First-principles data

The reaction O-SiMe3* + Ti(OiPr)4 → O-Ti(OiPr)3* + SiMe3(OiPr) (inhibitor's displacement; following O-H* + SiMe3(NMe2) → O-SiMe3* + HNMe2; the grafted Si is bonded to one O of the surface) on hydroxylated α-cristobalite SiO2(101) with 4.9 single silanols per nm² (1.63 nm² cell) was studied in r²SCAN+rVV10, where its Bader charge of the reacting Si atom at the transition state equals 3.01 e and its Bader charge of the reacting Ti atom at the transition state equals 2.25 e.